First-principles data

PdPtSi (P-62m); GGA-PBE (remark: doubtful); DOS near EF (about ±0.4 eV): 0.189 states/eV per atom